{"compound": "Zn-Ge co-doped wurtzite GaN with 8.33% Zn and 8.33% Ge on the cation sites", "system": "cell relaxed to zero stress, single Ga₄₀Zn₄Ge₄N₄₈ SQS, all units switched together via the layered hexagonal phase", "method": "DFT-LDA", "remark": "the same calculation in r2SCAN+rVV10 missed its lab check; real films switch at far lower fields", "intrinsic coercive field from the path's steepest slope (forward) [MV/cm]": 39.3, "intrinsic coercive field from the path's steepest slope (backward) [MV/cm]": 39.6}
{"compound": "HCOOH* → HCOO* + H* on Ru(101̄5) precovered with 1.2 dmbd nm⁻²", "system": "1.69 nm² cell, dmbd: 2,3-dimethylbutadiene", "method": "harmonic transition-state theory on r²SCAN+rVV10//rev-vdW-DF2", "remark": "the same calculation in rev-vdW-DF2 missed its lab check on clean surfaces' barriers", "log10 of the backward rate constant in s⁻¹ (300 °C, per site at unit coverages)": -2.6}
{"compound": "ordered AlSb₀.₁₂₅As₀.₈₇₅", "space_group": "F4̄3m", "system": "O interstitial, atomically ordered alloy", "method": "HSE06 hybrid DFT", "remark": "a lower state may be missing; a further charge may be stable; this method missed its lab check", "lowest stable charge [e]": -2}
{"compound": "SiI₂(CH₃)₂(a) → SiI₂CH₃(a) + CH₃(a) on the copper (111) surface", "method": "optB88-vdW//rev-vdW-DF2", "remark": "the same calculation in rev-vdW-DF2 missed its lab check; the path may rise further; only an estimate, as no saddle converged; further bonds break past the saddle; the top lies below the separated reactants or products", "activation barrier from the adsorbed reactant [eV]": 0.42, "energy of the transition state relative to the gas-phase reactant [eV]": -0.43}